Computed values

trigonal Cd2SSe (P3m1, #156) by r2SCAN meta-GGA => modulus of rigidity (Hill average) 15.64 GPa, E_Hill 42.94 GPa, elastic modulus C11 78.18 GPa, elastic modulus C12 47.81 GPa, elastic modulus C13 41.11 GPa
Sc8Ge4TeSe3 (R-3m), on the lattice of Sc8Si4TeSe3 by PET-OMat-S (machine-learned potential) => modulus of rigidity (Hill average) 41.41 GPa, E_Hill 105.1 GPa, elastic modulus C11 122.5 GPa, elastic modulus C12 46.38 GPa, elastic modulus C13 55.79 GPa, elastic modulus C33 123.1 GPa
tetragonal ZnSc2GeN4 (I-42m, #121), lattice parameters set to ZnIn2GeN4 values by MACE-MPA-0+D3(BJ) (machine-learned potential) => modulus of rigidity (Hill average) 42.16 GPa, E_Hill 112.0 GPa, elastic modulus C11 157.7 GPa, elastic modulus C12 106.1 GPa, elastic modulus C13 79.84 GPa, elastic modulus C33 138.7 GPa
orthorhombic BaRuN3 (Cmcm, #63) by PET-OMAD-S (machine-learned potential) => modulus of rigidity (Hill average) 24.41 GPa, E_Hill 66.51 GPa, total energy with respect to the Pmc21 structure -4.730 meV/atom, Poisson's ratio (Voigt–Reuss–Hill average) 0.362, polycrystalline longitudinal sound velocity 4.368 km s⁻¹, polycrystalline transverse sound velocity 2.029 km s⁻¹
tetragonal LaVGeN (P4/nmm, #129) by PET-OMat-S (machine-learned potential) => modulus of rigidity (Hill average) 67.06 GPa, E_Hill 170.7 GPa, elastic modulus C11 171.8 GPa, elastic modulus C12 106.1 GPa, elastic modulus C13 72.30 GPa, elastic modulus C33 293.2 GPa
Mn2FePdNi2 (P3m1) by PET-OMat-S (machine-learned potential) => modulus of rigidity (Hill average) 37.06 GPa, E_Hill 101.2 GPa, elastic modulus C11 224.0 GPa, elastic modulus C12 99.12 GPa, elastic modulus C13 57.62 GPa, elastic modulus C33 245.1 GPa
tetragonal KHg4Bi3 (P4/mmm, #123) by PET-OMat-S (machine-learned potential) => modulus of rigidity (Hill average) 4.46 GPa, E_Hill 12.77 GPa, elastic modulus C11 45.78 GPa, elastic modulus C12 23.30 GPa, elastic modulus C13 25.69 GPa, elastic modulus C33 37.73 GPa
Mg4Pd2GaAl (P-6) by PET-MAD-S 1.6 (machine-learned potential) => modulus of rigidity (Hill average) 41.50 GPa, E_Hill 106.0 GPa, highest Γ-point phonon frequency of the simulation cell 361.3 cm-1, ΔE relative to the P-6m2 configuration -0.998 meV/atom, Poisson's ratio (Voigt–Reuss–Hill average) 0.278, polycrystalline longitudinal sound velocity 5.340 km s⁻¹